DFT results

Compound & Symmetry & Case & measured & Functional & Remark & Result \\
\hline
Ca2F8PbSn & P4mm, tetragonal & - & - & PBE+D3(BJ) & - & cell volume per atom 15 Å^3/atom \\
CdPSe3 & R-3, rhombohedral & +2% biaxial strain in the (0001) plane, other dimensions held & unstrained CdPSe3 (rhombohedral, R-3): band gap 2.28 eV & r2SCAN+D3(BJ) & - & calculated band gap 1.4 eV \\
AgOSSc & P3m1, trigonal & - & - & MACE-MPA-0 (machine-learned potential) & - & heat of formation -1.5 eV atom⁻¹ \\
AlGaN2 & P3m1 & -1% biaxial strain in the (11-20) plane & - & PET-MAD-S 1.6 (machine-learned potential) & - & strain energy 2.752 meV/atom; mean biaxial stress (tension positive) -4.064 GPa \\
BaO6PbSn2 & I4mm, tetragonal & on the lattice of BaPbTi2O6 & - & PBEsol & doubtful & calculated band gap 2.2 eV \\
Ge2Se3Sn2Te & Pm, monoclinic & - & - & PBE+rVV10L & - & conduction-band effective mass 0.34 m_0 \\
WMoSe4 & P-6m2 & +1.5% biaxial strain in the (0001) plane & - & PBE+D3(BJ) & - & lowest q = 0 optical phonon frequency ν_opt (minus sign if imaginary) 27.34 cm⁻¹ \\
Te & Pm-3m, cubic & +3% shear strain between [110] and [001] & - & PET-OMat-S (machine-learned potential) & - & strain energy 0.882 meV/atom; shear component of the stress tensor 0.318 GPa \\
Bi2S3 & - & 2D slab, +1% biaxial strain in its plane & - & r²SCAN & - & mean NN distance 2.789 angstrom; out-of-plane distance between the outermost atoms 6.532 angstrom; shortest bond length from S to its first coordination sphere 2.737 angstrom; maximum distance from S to its first-shell neighbors 2.996 angstrom \\
Ba2HfTiO6 & Fm-3m & - & BaHf0.5Ti0.5O3 (alloy, amorphous): optical gap 4.6 eV (film, direct allowed transition fit, spectroscopic ellipsometry) & PBEsol & - & calculated band gap 2.4 eV \\
Fe & Fm-3m, cubic & - & - & PW91 & - & DOS at E_F 1.601 states/eV per atom; average Fermi velocity 3.877 10⁵ m/s; DOS spin polarization near E_F -11.61 % \\
AlB2N3 & Amm2 & - & - & rev-vdW-DF2 & - & a 6.320 angstrom; unit cell dimension b 2.674 angstrom; unit-cell parameter c 14.39 angstrom; ρ_calc 2.475 g/cc; mean NN distance 1.496 angstrom; shortest bond length from Al to its first coordination sphere 1.726 angstrom \\